the gas-phase protolysis NbBr5 + HCl → NbBr4Cl + HBr
functional: ωB97X-D3(BJ)
internuclear separation of the reacting Nb–Br bond in the first reactant: 2.45 Å
Nb–Br Mayer bond order in the first reactant (reacting bond): 1.16
Hirshfeld charge of Nb in the first reactant: 0.61 e
reacting H-Cl bond distance in reactant 2: 1.28 Å
H-Cl Mayer BO (reacting bond, reactant 2): 0.99